First-principles data

Crystal & System & Functional & Remark & Result \\
\hline
otherwise H-covered Si(001)-2×1, with its top two layers of Ge & reaction Cl* + H* → HCl(g) (recombinative desorption) at neighbouring atoms of two dimers in one row (Ge-Cl and Ge-H), 2.36 nm² cell & transition-state theory on HSE06-D3(BJ)//r²SCAN+rVV10 with a ωB97M-V cluster correction & r2SCAN+rVV10 missed its lab check on barriers; the products lie above the transition state; the saddle may be that of another motion & log10 of the rate constant in s⁻¹ at 400 °C -1.3; log10 of the rate constant in s⁻¹ at 600 °C 2.3; log10 of the rate constant in s⁻¹ at 800 °C 4.6; log10 of the rate constant in s⁻¹ at 1000 °C 6.2 \\
amorphous SiO2 with 4.1 OH per nm² & etch step (*O)2SiF2 + H2O(g) + H2O(g) → (*O)SiF2(OH) + *OH + H2O(g) (H2O breaking the Si-O back bond, with a second H2O as the proton's relay; once the site has reacted with 1 HF), at the Si that starts bonded to F at 1.57, F at 1.58, O at 1.60 and O at 1.61 Å, whose 1.61 Å bond breaks, 1.45 nm² cell & transition-state theory on RPBE//r²SCAN+rVV10 & r2SCAN+rVV10 missed its lab check on barriers; one patch of a glass that a learned potential made; one site of one small amorphous model; the surface is metastable, as it has a lower form & decadic logarithm of the barrier-crossing rate constant in s⁻¹ from the adsorbed state at 25 °C -10.6; decadic logarithm of the barrier-crossing rate constant in s⁻¹ from the adsorbed state at 250 °C -1.6; decadic logarithm of the barrier-crossing rate constant in s⁻¹ from the adsorbed state at 600 °C 3.1 \\
Si(100)-(2×1) bearing one H and one OH per dimer, with the OH groups lined up along one side of the row & etch step (*Si)2(*SiH)Si(OH) + HF(g) + H2O(g) → (*Si)(*SiH)SiF(OH) + *SiH + H2O(g) (HF breaking the Si-Si back bond, with H2O as the proton's relay), 1.18 nm² cell & transition-state theory on HSE06-D3(BJ)//r²SCAN+rVV10 & r2SCAN+rVV10 missed its lab check on barriers; a higher saddle may lie on the way & common logarithm of the elementary-step rate constant in s⁻¹ at 25 °C, referenced to the adsorbed state -19.2; common logarithm of the elementary-step rate constant in s⁻¹ at 250 °C, referenced to the adsorbed state -5.7; common logarithm of the elementary-step rate constant in s⁻¹ at 600 °C, referenced to the adsorbed state 1.5 \\